DFT results

With DFT-PBEsol, we obtain for substitutional silicon in Ge-IV (substituted fraction x = 1/32) an electronic density of states near the Fermi level (within about 0.4 eV) of 0.219 states/eV per atom.
With DFT-PBE, we obtain for a neutral I vacancy in La2Al2I (P63/mmc) (30-atom cell) an electronic density of states near the Fermi level (within about 0.4 eV) of 0.550 states/eV per atom.